Calculated properties

compound & system & functional & d$_{TS}$(C–H) of the bond cleaved in the reaction [Å] & lower bound on the magnitude of the imaginary vibrational frequency at the transition state [cm^-1] & zero-point vibrational energy (ZPVE) correction to the transition-state energy vs separated reactants [eV] \\
\hline
clean Cu(111) surface & reaction Ru(C6H6)(chd) → C12H13Ru* + H* (by C-H scission; Ru(C6H6)(chd) = (benzene)(1,3-cyclohexadiene)ruthenium), 0.88 nm² cell & r2SCAN+rVV10 & 1.78 & 784 & -0.24 \\